With HSE06, we obtain for Chevrel-phase SrMo₆S₈ a theoretical min. direct gap of 0.31 eV.

Calculations on C₁₂H₂₂N₂O₃S (Pc, no. 7) with r2SCAN+rVV10 shifted to the HSE06 gap yield a principal refractive index at 589 nm (axis inclined 20° to c) of 1.56, a refractive index n_b at 589 nm of 1.70 and a 589 nm refractive index along an indicatrix axis inclined at 59° to a of 1.81.

With r²SCAN, we obtain for HoPt (Pnma, no. 62) a λ at the reflectance dip of 540 nm and a dip reflectance of 42 %.

Calculations on Na₂Lu(CO₃)(PO₄) (P2₁/m, no. 11) with r2SCAN shifted to the HSE06 gap yield an E_onset (direct absorption, α = 1/μm) of 7.38 eV, a theoretical energy difference ΔE (absorption onset minus band gap) of 1.02 eV, an E_onset (direct absorption, α = 10/μm) of 8.26 eV, an optical absorption coefficient for vertical transitions at a wavelength of 589 nm of 0.00 per μm and a η_max of an ideal 0.5 μm thick solar cell (direct transitions only) of 0.0 %.

Calculations on Nb4Pt (C2/m) with r²SCAN yield an interband part of Im ε(ω) at a photon energy of 0.5 eV of 108, an interband part of Im ε(ω) at a photon energy of 0.75 eV of 93, an interband part of Im ε(ω) at a photon energy of 1 eV of 71, an interband part of Im ε(ω) at a photon energy of 1.25 eV of 52, an interband part of Im ε(ω) at a photon energy of 1.5 eV of 43 and an interband part of Im ε(ω) at a photon energy of 2 eV of 31.

With r²SCAN, we obtain for LiAgIn₂S₄ (I4̄, no. 82) a cell volume per atom of 24 Å³/atom.

With r2SCAN+rVV10, we obtain for Cs₃OsCl₇ (P4/mbm, no. 127) an E_form of -1.7 eV per atom.

Calculations on MgCoPt₂ (P4/mmm, no. 123) with r²SCAN yield a cell volume per atom of 14 Å³/atom.